a slab model of the tetragonal Hf0.5Zr0.5O2 (101) surface (P42/nmc, free-standing, 5 cation layers) (indexed on a 3.6 × 3.6 × 5.2 Å cell, Hf and Zr in alternate planes, 1×2 cell, bare) was studied in r2SCAN+rVV10 (remark: not checked against measurements; the k-mesh can miss a band edge), where its bulk-referenced EA on the higher-vacuum-level side of the slab equals 2.78 eV and its bulk-based EA of the surface with the lower E_vac equals 2.74 eV.